three-coordinated Si dangling-bond site (all three neighbours O) near the interface of SiO2 on a Si(001) substrate, interface model 4, 3.3 Å from interface 1 on the amorphous SiO2 side
functional: HISS
remark: one site in one model; one charge is only metastable; the same calculation in HSE06 missed its lab check
(0/-1) charge transition level above the Si VBM: 2.53 eV